With BEEF-vdW on rev-vdW-DF2 geometries, we obtain for an ordered monolayer of the thiol C11H24OS (R-SH → RS* + H*, R = 11-hydroxyundecyl, H* on a surface anion) on pristine (110) surface of rutile TiO2 (remark: not checked against measurements; sensitive to the slab's thickness; a small difference, which magnifies errors; at one density or more, not every molecule is bonded to the surface; at one density or more, protons moved, so the layer isn't quite the equation's product) a reaction energy per added molecule (on going from 3.49 to 5.23 per nm², negative if favourable) of -1.0 eV. Calculations on a Si dangling bond (backed by two C and one O) near the interface of SiO2 on 3C-SiC(001) (0.8 Å into the 3C-SiC from interface 1, total charge 0, reaction: Si• + H2 → Si-H + H) with HISS (remark: one path at one site in one model; may include a change elsewhere in the stack; the products have a lower arrangement; the same calculation in HSE06 missed its lab check) yield a reverse barrier of 0.11 eV. Calculations on a sodium–gold defect pair (Na_i–Au_Si) in diamond cubic Si (spin magnetic moments of 1 and 0 μB in charge states +1 and 0, respectively) with HSE06 (remark: the spin is unsure) yield a mass-weighted displacement ΔQ between the charge states (+1/0) of 1.64 amu^½ Å and a largest displacement of an atom between the charge states (+1/0) of 0.10 Å. Calculations on an In atom (neighbours O at 2.10, 2.11, 2.12, 2.15 and 2.23 Å; nearest metal Zn at 2.98 Å; 4.83 Å from the defect) at an O vacancy holding one H (charge 0; as H on metal; the missing O was bonded to 1 Ga and 2 Zn; nearest metals Zn at 1.7 Å, Ga at 1.8 Å, Zn at 2.1 Å, Zn at 3.1 Å and Zn at 3.2 Å) in amorphous In-Ga-Zn oxide (In:Ga:Zn = 1:1:4) with HSE06 on r2SCAN geometries (remark: not checked against measurements; a learned potential made the glass; it may ionize in a larger cell; this method's Ga and In couplings were 30 to 70% too small in two measured radicals; the isotropic part lacks core polarization; this form is never the stable one in HSE06) yield an isotropic ¹¹⁵In hyperfine coupling of 130 MHz, a principal ¹¹⁵In hyperfine value (smallest in size) of 127 MHz, a principal ¹¹⁵In hyperfine value (middle in size) of 128 MHz and a principal ¹¹⁵In hyperfine value (largest in size) of 136 MHz. With r2SCAN+rVV10 + harmonic transition-state theory on rescaled r2SCAN geometries and vibrations, we obtain for interstitial chlorine diffusion in Ni3Al (Pm-3m) (in 1 bar HCl + 1 bar H2, dilute limit assumed, compound phases excluded) (remark: not checked against measurements; run without spin, though r2SCAN would give the crystal moments; the small cell strains the interstitial, raising its energy; the small cell strains the saddle, raising its energy) a log10 of the permeability in atoms/(m s) (100 °C) of -65.8, a log10 of the permeability in atoms/(m s) (400 °C) of -28.6 and a log10 of the permeability in atoms/(m s) (800 °C) of -11.3. Calculations on an unsupported 6-cation-layer (001) slab cleaved from ferroelectric o-HfO2 (Pca21) (polar axis c, 1×2 cell, with 2 × (OH⁻ added on the positive face and H⁺ added on the negative face), doped with 2 N for O and 1 O vacancy per 52 Å² cell, dopants in the middle layers) with LDA on r2SCAN+rVV10 geometries (remark: not checked against measurements; the doped film is only metastable; includes a rearrangement of a face) yield a solution energy (taking up NH3 and giving off H2O) of 2.960 eV per N. With RPBE ΔSCF on r2SCAN+rVV10 geometries, we obtain for a surface Pt atom (bonded to 9 Pt, and to C of the adsorbate; 0.2 Å above the adsorbate-free surface's top heavy atom; one of 2 alike) beside reacted InMe3 (split into CH3In (on Pt) and 2 × CH3 (on Pt)) on clean Pt(111) surface (coverage 0.94 × 10¹⁴ cm⁻²) (remark: its lab check passed, but had no case like this; other products may be lower) a core-level Pt 4f7/2 binding energy (from the Fermi level, calibrated to one measured line) of 71.45 eV and a core-level Pt 4f7/2 binding-energy shift (relative to the substrate's own line) of 0.39 eV. With rev-vdW-DF2, we obtain for the band of the rock of CH2 bonded to two C (mixed with the skeletal bend at CH2 bonded to two C; the lower in wavenumber of 2 such; one mode per cell) at the reacting site after the step O-H* + SiMe3(NC4H8) → O-SiMe2(NC4H8)* + CH4 on amorphous SiO2 with 4.1 OH per nm² (1.5 nm² cell) (remark: not checked against measurements; one small patch, and a learned potential made the glass; the product may have lower forms) an infrared intensity (per cell, field normal to the surface) of 0.1 km/mol. Calculations on a C atom (in a molecule with no bond to the surface; bonded to 2 H and 2 C; one of 2 alike) of intact adsorbed tricarbonyl(1,3-cyclohexadiene)ruthenium on OH-terminated amorphous Al2O3 (7.2 OH nm⁻²) (coverage 0.90 × 10¹⁴ cm⁻²) with HSE06 ΔSCF on r2SCAN+rVV10 geometries (remark: its lab check passed, but had no case like this; one small patch, and a learned potential made the glass; the surface is metastable, as it has a lower form) yield a core-level C 1s binding energy (from the vacuum level of the adsorbate-free surface, calibrated to one measured line) of 289.95 eV. Calculations on polar orthorhombic (Pca21) Hf0.5Zr0.5O2 with Cr on 18.8% of the cation sites and compensating vacancies on 4.69% of the O sites (stress-free, one quasi-random Hf13Zr13Cr6O61 cell, uniform polarization reversal with oxygen crossing the cation planes, through Pbcm) with r2SCAN+rVV10 (remark: an electronic state is unsure) yield a volume per cation site (at the transition state) of 31.95 Å³ and a calculated band gap (at the transition state) of 1.46 eV. With HSE06, we obtain for a magnesium–boron defect pair (Mg_Si–B_Si) in 4H-SiC (charge-state-specific ground-state geometry) (remark: the spin is unsure; not checked against measurements) a transition level above valence band (-1/-2) of 1.13 eV, a pressure coefficient of the transition level's height above the valence band (-1/-2) of 3 meV/GPa and a pressure coefficient of the transition level's depth below the conduction band (-1/-2) of -1 meV/GPa. With r2SCAN, we obtain for an oxygen–niobium defect pair (O_i–Nb_Zr) in m-ZrO2 (charge-state-specific ground-state geometry) (remark: not checked against measurements) a lowest principal value of the elastic dipole (positive if it expands the crystal) (charge -1, Fermi level at the valence band top) of -6.6 eV, a middle principal value of the elastic dipole (positive if it expands the crystal) (charge -1, Fermi level at the valence band top) of -4.2 eV and a highest principal value of the elastic dipole (positive if it expands the crystal) (charge -1, Fermi level at the valence band top) of 4.0 eV. With rev-vdW-DF2 with spin-orbit coupling, we obtain for a bilayer of GaSe-type Ga2SeTe (Se-Ga-Ga-Te from the bottom) on SnSe2 in AbC AbbA stacking (sites lettered from the bottom, anions in capitals, strained to a common lattice) (remark: not checked against measurements; rough, as the gap is nearly or fully closed) a valence band maximum relative to the vacuum above (at Γ) of -4.805 eV, a share of the valence band maximum on layer 1 from the bottom of 0.00 %, a share of the valence band maximum on layer 2 from the bottom of 100 %, a conduction band minimum relative to the vacuum above (at M) of -4.864 eV, a share of the conduction band minimum on layer 1 from the bottom of 93 % and a share of the conduction band minimum on layer 2 from the bottom of 7 %. With r2SCAN, we obtain for Cr on Si's site in CoSi2 (Fm-3m) (rich limits set by the pure elements or spontaneous vacancies, ignoring other compounds) (remark: not checked against measurements) a solution energy (Co-rich, Cr from bulk Cr) of 0.29 eV and a solution energy (Si-rich, Cr from bulk Cr) of 0.91 eV. Calculations on Rh(hfac)(CO)2 adsorbed on Rh(211) precovered with 5.6 NH per nm² (1.78 nm² cell, hfac: hexafluoroacetylacetonate) with RPBE//rev-vdW-DF2 (remark: the same calculation in rev-vdW-DF2 missed its lab check on clean surfaces; it binds differently on the clean surface) yield a change in adsorption energy from the clean surface (positive if weaker) of 1.76 eV. With G0W0@ωB97X-D3(BJ)//ωB97X-D3(BJ), we obtain for gaseous [TaF5]2 (name: tantalum pentafluoride dimer) (remark: not checked against measurements) a binding energy of occupied level 7 (counted from the highest, with levels of like energy grouped) of 17.7 eV, a binding energy of occupied level 8 (counted from the highest, with levels of like energy grouped) of 18.2 eV, a binding energy of occupied level 9 (counted from the highest, with levels of like energy grouped) of 18.2 eV, a binding energy of occupied level 10 (counted from the highest, with levels of like energy grouped) of 18.7 eV, a binding energy of occupied level 11 (counted from the highest, with levels of like energy grouped) of 19.3 eV and a binding energy of occupied level 12 (counted from the highest, with levels of like energy grouped) of 36.5 eV. With r2SCAN+rVV10, we obtain for Hf(NEtMe)4 adsorbed on hydroxylated β-Ga2O3(010), with 5.8 terminal OH and 5.8 bridging OH per nm² (coverage 0.49 per nm², intact) (remark: at best metastable, as a reacted form is lower in r2SCAN+rVV10) a deformation energy of the surface of 1.31 eV, a deformation energy of the adsorbate of 1.76 eV, an interaction energy of the deformed adsorbate and surface of -4.55 eV and a nonlocal dispersion term of the adsorption energy of -1.11 eV. Calculations on an O atom (bonded to 2 Ga and 1 Zn; 2.82 Å from the defect) at interstitial H (charge -1; as H on metal; nearest metals Ga at 1.6 Å, Zn at 1.8 Å, Ga at 3.0 Å, Ga at 3.1 Å and Ga at 3.2 Å) in a-GaZnO (Ga:Zn = 2:1) with r2SCAN (remark: not checked against measurements; a learned potential made the glass; usually not the lowest form at this charge; includes a lasting rearrangement of the glass; without the cell's charged background, about 0.2 eV higher per unit of positive charge; with the core hole its sign may differ) yield an initial-state O 1s binding-energy shift (relative to its element's mean in the defect-free film) of 0.22 eV and an initial-state O 1s binding-energy shift (relative to the same atom without the defect) of 0.24 eV. Calculations on an O atom (bonded to 1 Ga and 3 Zn; 2.47 Å from the defect) at interstitial H (charge -1; as H on metal; nearest metals Zn at 1.7 Å, Ga at 1.9 Å, Zn at 2.4 Å, Ga at 2.5 Å and In at 3.4 Å) in amorphous 1:2:1 indium-gallium-zinc oxide with r2SCAN (remark: not checked against measurements; a learned potential made the glass; usually not the lowest form at this charge; without the cell's charged background, about 0.2 eV higher per unit of positive charge; with the core hole its sign may differ) yield an initial-state O 1s binding-energy shift (relative to its element's mean in the defect-free film) of -0.04 eV and an initial-state O 1s binding-energy shift (relative to the same atom without the defect) of -0.36 eV. Calculations on solid Ti2(thd)2(OiPr)6 (ordered model of a disordered molecular crystal, space group P-1, Z = 1 (primitive cell), hypothetical packing from the Hf analogue) with rev-vdW-DF2 (remark: this method missed its lab check on differences between like compounds; melting and decomposition are ignored; this method overstates metal-organics' vapor pressures, on average over tenfold; a very soft mode may overstate the entropy and pressure; this functional's sublimation energies depend on the pseudopotentials) yield a log10 of the vapor pressure in Pa (25 °C) of -7.0, a log10 of the vapor pressure in Pa (125 °C) of 0.1, a log10 of the vapor pressure in Pa (175 °C) of 2.5, a log10 of the vapor pressure in Pa (225 °C) of 4.4 and a sublimation temperature at a vapor pressure of 1 Torr of 439 K. With rev-vdW-DF2//r2SCAN+rVV10, we obtain for the reaction HCl(g) → HCl(surface, split or whole) on initially bare monoclinic WO3(001), after adsorbing 0.9 HCl per nm² (1.08 nm² cell) (remark: not checked against measurements) a mean reaction energy (from zero up to this coverage) of -0.54 eV. Calculations on an O atom (bonded to 3 In and 1 Ga; 2.68 Å from the defect) at an O vacancy holding two H (charge 0; as two H on metals; the missing O was bonded to 4 In; nearest metals In at 2.1 Å, In at 2.2 Å, In at 2.4 Å, In at 2.6 Å and In at 3.8 Å) in amorphous 3:1:1 indium-gallium-zinc oxide with r2SCAN (remark: such values missed their lab check; a learned potential made the glass; the structure isn't a minimum in HSE06) yield a quadrupole coupling C_Q of ¹⁷O of -3.28 MHz and a field-gradient asymmetry η of 0.64. Calculations on interstitial H in non-crystalline In-Sn oxide of metal ratio In:Sn = 1:1 (E_F = E_CBM, μ = ½E(H2)) with DD-PBE0 (remark: a learned potential made the glass; not checked against measurements) yield a standard deviation over sites of the formation energy (charge +1) of 0.23 eV and a standard deviation over sites of the formation energy (charge -1, counting only the hydride at -1) of 0.28 eV. With r2SCAN with half a core hole, we obtain for an O atom (neighbours Zn at 1.95 Å (which has 4 O), In at 2.16 Å (5 O), In at 2.17 Å (6 O), In at 2.47 Å (5 O)) in a-InZnO (In:Zn = 5:1) (pristine, quenched model 5, 1 eV broadening, energies calibrated against the measured ZnO peak) (remark: not checked against measurements; a learned potential made the glass) a peak cross-section of the O K-edge absorption (1st of 3 peaks) of 1.56 Mb, a peak cross-section of the O K-edge absorption (2nd of 3 peaks) of 0.83 Mb and a peak cross-section of the O K-edge absorption (3rd of 3 peaks) of 0.51 Mb. With r2SCAN+rVV10, we obtain for Al on C(111) diamond fully capped with H (one per top C atom), single-adatom limit (remark: a lower point lies beside this saddle) a distance to the nearest H atom (at the easiest hop's saddle) of 2.66 Å, a height above the clean surface's outermost atom (at the easiest hop's saddle) of 2.36 Å, a Bader charge (at the easiest hop's saddle) of 0.03 e and a magnitude of its Hirshfeld spin moment (at the easiest hop's saddle) of 0.85 μB. With r2SCAN, we obtain for an ordered alloy with Mg substituting for 1 of 16 Mo atoms in Mo (Im-3m) (Mo15Mg cell in Pm-3m, no net charge, uniaxial-stress tension in [100], other stress components zero) a distance between the Mo-Mo neighbours that the load stretches most (at 0% tensile strain) of 3.195 Å, a distance between the Mo-Mo neighbours that the load stretches most (at 1% tensile strain) of 3.231 Å, a distance between the Mo-Mo neighbours that the load stretches most (at 2.5% tensile strain) of 3.285 Å, a distance between the Mo-Mo neighbours that the load stretches most (at 5% tensile strain) of 3.377 Å, a distance between the Mo-Mo neighbours that the load stretches most (at 7.5% tensile strain) of 3.468 Å and a distance between the Mo-Mo neighbours that the load stretches most (at 10% tensile strain) of 3.558 Å. With r2SCAN-D4/SMD//B3LYP-D4, we obtain for the aqueous oxidation of the Si-H bond of SiH2(GeH3)-H (a cluster model of SiGe) by H2SO5 (3 further explicit waters, etchant at 1 mol/L, its parts already together, one-step oxidation) (remark: this method missed its lab check) a Gibbs energy of the reactant complex relative to the separated reactants (25 °C) of 31.7 kJ/mol, a Gibbs energy of the transition state relative to the separated reactants (Si-O forms, H-O forms, Si-H breaks, O-O breaks and 2 H transfers, 25 °C) of 74.1 kJ/mol and a Gibbs energy of the product complex relative to the separated reactants (25 °C) of -390.4 kJ/mol. With r2SCAN+rVV10, we obtain for the reaction Sc-O + HF → Sc-F + H-O of one molecule with one Sc-O bond in amorphous Sc2O3 (at one 2.45 Å bond picked as typical, with the attacked Sc bonded to 7 O, and the leaving O to 5 Sc at angles of 89°, 89°, 92° and 155° to the bond) (remark: this method missed its lab check on reaction energies; a learned potential made the glass; other bonds change too; the search is unsure in glasses with a metal; the molecule falls apart with no barrier; the attacked bond doesn't fully break) a free energy of reaction (each gas at 1 bar, 25 °C) of 0.45 eV, a free energy of reaction (each gas at 1 bar, 400 °C) of 1.03 eV and a free energy of reaction (each gas at 1 bar, 900 °C) of 1.79 eV. With r2SCAN+rVV10, we obtain for antipolar orthorhombic (Pbca) HfO2 doped with 12.5 cat.% Ti (on a (001) polar-phase template at 0% epitaxial strain, in its own energetically favored orientation, one Hf28Ti4O64 quasirandom configuration) a mean Bader charge of Ti of 2.36 e, a mean Bader charge of Hf of 2.73 e and a mean Bader charge of O of -1.34 e. Calculations on an O atom (bonded to 2 In and 1 Ga; 2.96 Å from the defect) at an O vacancy (charge 0; the missing O was bonded to 1 In and 2 Ga; nearest metals Ga at 1.5 Å, Ga at 1.7 Å, In at 2.7 Å, Ga at 3.3 Å and Zn at 3.6 Å) in amorphous 3:2:1 indium-gallium-zinc oxide with HSE06 on r2SCAN geometries (remark: such values missed their lab check; a learned potential made the glass) yield a quadrupole coupling C_Q of ¹⁷O of 5.69 MHz. With TASK on r2SCAN geometries, we obtain for ZnTe:Br (F-43m, [Br] = 1.1×10²¹ cm⁻³, 6.25% of the Te sublattice) (neutral dopant repeated periodically, cell clamped at the dopant-free r2SCAN+rVV10 lattice, SO coupling ignored) (remark: not checked against measurements; the band is ill-defined at some k-points; the mass is rough, as the band is strongly mixed) a band velocity relative to the undoped band's (corrected for the array's band folding, at the Fermi surface) of 0.91. Calculations on an O atom (bonded to 1 In and 1 Ga; 2.70 Å from the defect) at interstitial H (charge -1; as a hydroxyl; nearest metals Ga at 2.4 Å, Ga at 2.5 Å, Ga at 2.6 Å, Ga at 2.6 Å and In at 2.8 Å) in amorphous In-Ga oxide (In:Ga = 1:2) with HSE06 on r2SCAN geometries (remark: such values missed their lab check; a learned potential made the glass; metals trap two of the electrons, and in HSE06 such forms are almost never as stable as charge +1; includes a lasting rearrangement of the glass) yield a quadrupole coupling C_Q of ¹⁷O of -7.30 MHz.